Computed values

1. MnRe5B2 (#38), spin-paired calculation: r2SCAN bulk modulus B 379 GPa
2. KFeC2N2 (#12): r2SCAN formation enthalpy 0.09 eV/atom
3. AuSbF8 (#2): r2SCAN+rVV10 magnetic moment 0.00 μB per atom
4. RuFeCa2B2 (#115): r2SCAN+rVV10 mass per unit volume 3.81 g/cc, decomposition energy (negative if stable) 55 meV/atom, cohesive energy of the solid 5.01 eV/atom, density of states at the Fermi energy 0.33 per eV per atom
5. SnRuF8 (P4/mmm): r2SCAN mass per unit volume 4.73 g/cc, decomposition energy (negative if stable) 34 meV/atom, cohesive energy of the solid 3.90 eV/atom, density of states at the Fermi energy 0.14 per eV per atom
6. Ta2TiO6 (#136): r2SCAN calculated direct band gap 0.20 eV
7. GeP (I4mm): r2SCAN+rVV10 mass per unit volume 4.85 g/cc, decomposition energy (negative if stable) 104 meV/atom, cohesive energy of the solid 3.72 eV/atom, density of states at the Fermi energy 0.25 per eV per atom [measured: GeP (tetragonal high-pressure phase (distorted NaCl), quenched, I4mm): density = 4.9 g/cm³ (X-ray density)]
8. SrPdGe2As (I4mm): r2SCAN volume 20.9 Å^3/atom
9. KTlS2 (I4/mcm): HSEsol calculated band gap 2.39 eV
10. FeBaO3 (#12): r2SCAN mass per unit volume 6.19 g/cc, decomposition energy (negative if stable) 11 meV/atom, cohesive energy of the solid 5.30 eV/atom [measured: FeBaO3 (perovskite type): density = 6.303 g/cm³ (X-ray cell volume)]
11. Cu2CaF8 (#97): r2SCAN mass per unit volume 3.66 g/cc, cohesive energy of the solid 3.83 eV/atom
12. Yb2GaTaO6 (P21/c): PBE mass per unit volume 9.67 g/cc, decomposition energy (negative if stable) 3 meV/atom, cohesive energy of the solid 5.98 eV/atom
13. PbMgLu (#189), spin-paired calculation: r2SCAN volume 25.2 Å^3/atom
14. W5TaB2H (#38): r2SCAN formation enthalpy -0.18 eV/atom
15. Gd2S3-type Y2O3: HSE06 calculated direct band gap 4.28 eV [measured: Y2O3 (Ia-3): band gap = 5.6 eV (approximate)]
16. VCl2·2H2O (#12): r2SCAN+rVV10 mass per unit volume 2.20 g/cc, decomposition energy (negative if stable) 18 meV/atom, cohesive energy of the solid 3.82 eV/atom